Calculated properties

Ta3Si5 (Pmmm) (on the lattice of Ta3As5) was studied in optB86b-vdW, where its density of electronic states g(E) within roughly 0.2 eV on either side of the Fermi level equals 0.745 states/eV per atom.